Simulation summary

When Rh(CH₂CHCH₂)₃ on the (111) surface of rhodium precovered with 10.2 oxygen atoms per nm² (surface cell area 1.57 nm²) is calculated with rev-vdW-DF2 (remark: an adsorbed state may be short-lived), the work function change upon adsorption, ΔΦ is -1.99 eV.
We ran rev-vdW-DF2 on atomic C adsorbed on Al-terminated γ-TiAl(110) precovered with 13.9 N per nm² (surface cell area 1.37 nm²) (remark: the surface itself rearranges; the layer rearranges into a higher form than its reference, and a lower one may exist; the layer has a lower arrangement that the search missed; may include a further rebuilding of the surface) and found that its work function change upon adsorption, ΔΦ is -0.09 eV and its highest harmonic vibrational frequency of the adsorbate is 680 cm-1.
We ran r2SCAN+rVV10 on TaCl5 adsorbed on bare Ti(0001) (coverage 0.84 per nm², intact) (remark: the slab's magnetism is unchecked; the slab's magnetism is probably much exaggerated; at best metastable, as a reacted form is lower in r2SCAN+rVV10) and found that its adsorption-induced work function change is 0.71 eV and its adsorbate spin magnetic moment from Hirshfeld partitioning (absolute value) is 0.71 Bohr magnetons.
We ran rev-vdW-DF2 on Ta(NH2)(HI)I4 adsorbed on N-terminated ε-TaN(10-11) (remark: some starts fell apart, so it may be short-lived) and found that its work-function difference between the surface with and without the adsorbate, one adsorbate per 1.12 nm² is -0.22 eV.
We ran rev-vdW-DF2 on adsorbed TiBr₄ on Al-terminated Al₃Ti(110) carrying 17.1 pre-adsorbed H per nm² (surface cell area 1.4 nm²) (remark: the search may have missed a lower arrangement of the layer) and found that its work function change upon adsorption, ΔΦ is 0.66 eV and its highest harmonic vibrational frequency of the adsorbate is 352 cm-1.
We ran r2SCAN+rVV10 on Mo(CO)₆ adsorbed on the clean Al(111) surface (0.91 intact molecules per nm²) (remark: at best metastable, as a reacted form is lower in r2SCAN+rVV10) and found that its adsorption-induced work function change is -0.11 eV.